Computed values

| Formula | Symmetry | Theory | Result |
|---|---|---|---|
| Cr<sub>5</sub>C<sub>2</sub>Se | P-1 | DFT-r2SCAN | magnetic moment 0.0 μB/atom |
| WSi<sub>2</sub>O<sub>7</sub> | C2 | r²SCAN+rVV10 | volumetric mass density 4.61 g/cc; decomposition energy ΔE<sub>d</sub> (compound minus competing phases) 14 meV atom⁻¹; E<sub>coh</sub> 6.55 eV atom⁻¹ |